Calculated properties

hybrid DFT (HSE06) run on trigonal AlBPSb (P3m1) finished: Voigt–Reuss–Hill shear modulus = 65.21 GPa, Young's modulus (Voigt–Reuss–Hill average) = 159.2 GPa, C11 = 193.9 GPa, C12 = 49.35 GPa, C13 = 33.27 GPa, C33 = 237.9 GPa
AM05 run on TaAlCo2Cu2 (Imm2) finished: density of states within about 0.4 eV of the Fermi energy = 0.775 states/eV per atom